Simulation summary

When Ra2AlCmO5 (space group P21/m) is calculated with r2SCAN, the nearest-neighbour bond length d(Al–O) is 1.77 Å, the Cm–O nearest-neighbor distance is 2.27 Å and the nearest-neighbour bond length d(Ra–O) is 2.74 Å.

We ran r2SCAN+U on Cs3UBr6 (space group P21/c) and found that its nearest-neighbour bond length d(U–Br) is 2.92 Å and its nearest-neighbour bond length d(Cs–Br) is 3.54 Å.

We ran r2SCAN on V4GeC2 (space group Cmcm) and found that its nearest-neighbour bond length d(V–C) is 2.01 Å and its nearest-neighbour bond length d(V–Ge) is 2.45 Å.

We ran r2SCAN on Sr2Ni3RhSb4 (space group P-4m2) and found that its nearest-neighbour bond length d(Ni–Sb) is 2.57 Å, its nearest-neighbour bond length d(Rh–Sb) is 2.62 Å and its nearest-neighbour bond length d(Sr–Ni) is 3.38 Å.

We ran r2SCAN+rVV10 on C6H12O2 (space group P-1) and found that its nearest-neighbour bond length d(C–H) is 1.09 Å and its nearest-neighbour bond length d(C–O) is 1.22 Å.

When TmRhB4 (space group Pbam) is calculated with r2SCAN, the nearest-neighbour B–B distance is 1.72 Å, the nearest-neighbour bond length d(Rh–B) is 2.23 Å and the nearest-neighbour bond length d(Tm–B) is 2.60 Å.

We ran r2SCAN on Rh7Sb (space group Fm-3m) and found that its nearest-neighbour Rh–Rh distance is 2.73 Å and its nearest-neighbour bond length d(Rh–Sb) is 2.73 Å.

When MgTiPd2Al2 (space group P-3m1) is calculated with r2SCAN, the nearest-neighbour bond length d(Pd–Al) is 2.53 Å, the nearest-neighbour bond length d(Ti–Al) is 2.86 Å and the nearest-neighbour bond length d(Mg–Ti) is 2.88 Å.

When KVOF3 (space group C2/m) is calculated with r2SCAN+U, the nearest-neighbour bond length d(V–O) is 1.60 Å, the nearest-neighbour bond length d(V–F) is 1.87 Å and the nearest-neighbour bond length d(K–F) is 2.65 Å.

When Cs2VI5Cl (space group Cm) is calculated with r2SCAN+U+rVV10, the nearest-neighbour bond length d(V–Cl) is 2.26 Å, the nearest-neighbour bond length d(V–I) is 2.72 Å and the nearest-neighbour bond length d(Cs–Cl) is 3.78 Å.

When Ra3Nb2S7 (space group I4/mmm) is calculated with r2SCAN+rVV10, the nearest-neighbour bond length d(Nb–S) is 2.43 Å and the nearest-neighbour bond length d(Ra–S) is 3.20 Å.

When GdNiCuSi2 (space group I-4m2) is calculated with r2SCAN, the nearest-neighbour bond length d(Cu–Si) is 2.33 Å, the nearest-neighbour bond length d(Ni–Si) is 2.33 Å and the nearest-neighbour bond length d(Gd–Si) is 3.06 Å.

We ran r2SCAN+rVV10 on SbICl4 (space group P1) and found that its nearest-neighbour bond length d(Sb–Cl) is 2.36 Å and its nearest-neighbour bond length d(I–Cl) is 2.40 Å.

We ran r2SCAN on YZrN2 (space group P4/mmm) and found that its nearest-neighbour bond length d(Y–N) is 2.36 Å and its nearest-neighbour bond length d(Zr–N) is 2.36 Å.

We ran r2SCAN on La2CrAl3 (space group P63/mmc) and found that its nearest-neighbour bond length d(Cr–Al) is 2.84 Å and its nearest-neighbour La–La distance is 3.32 Å.

When Sc2Ir3Al9 (space group Cmcm) is calculated with r2SCAN, the nearest-neighbour bond length d(Ir–Al) is 2.50 Å and the nearest-neighbour bond length d(Sc–Al) is 2.97 Å.

When Ba3AlBi3 (space group Cmce) is calculated with r2SCAN+rVV10, the nearest-neighbour bond length d(Al–Bi) is 2.80 Å, the nearest-neighbour bond length d(Ba–Al) is 3.45 Å and the nearest-neighbour bond length d(Ba–Bi) is 3.55 Å.

We ran r2SCAN on Y6AsP3S2 (space group C2/m) and found that its nearest-neighbour bond length d(Y–P) is 2.79 Å, its nearest-neighbour bond length d(Y–S) is 2.84 Å and its nearest-neighbour bond length d(Y–As) is 2.85 Å.

When K3CuNi2F9 (space group C2/m) is calculated with r2SCAN+U, the nearest-neighbour bond length d(Cu–F) is 1.93 Å, the nearest-neighbour bond length d(Ni–F) is 1.96 Å and the nearest-neighbour bond length d(K–F) is 2.72 Å.

We ran r2SCAN on Ca2Ni4ZnGe3 (space group P-4m2) and found that its nearest-neighbour bond length d(Ni–Ge) is 2.35 Å, its nearest-neighbour bond length d(Ni–Zn) is 2.40 Å and its nearest-neighbour bond length d(Ca–Ni) is 3.13 Å.

When Li13Cd3 (space group Amm2) is calculated with r2SCAN, the nearest-neighbour Li–Li distance is 2.83 Å and the nearest-neighbour bond length d(Li–Cd) is 2.92 Å.

When AuNp(PO4)2 (space group P-1) is calculated with r2SCAN+U, the nearest-neighbour bond length d(P–O) is 1.50 Å, the nearest-neighbour bond length d(Au–O) is 2.00 Å and the nearest-neighbour bond length d(Np–O) is 2.14 Å.

When Fe2Ti3Nb(PO4)6 (space group P1) is calculated with r2SCAN+U, the nearest-neighbour bond length d(P–O) is 1.50 Å, the nearest-neighbour bond length d(Ti–O) is 1.88 Å, the nearest-neighbour bond length d(Nb–O) is 1.97 Å and the nearest-neighbour bond length d(Fe–O) is 2.15 Å.

When Rb3VTeSe3 (space group R3m) is calculated with r2SCAN+rVV10, the nearest-neighbour bond length d(V–Se) is 2.27 Å, the nearest-neighbour bond length d(V–Te) is 2.57 Å and the nearest-neighbour bond length d(Rb–Se) is 3.40 Å.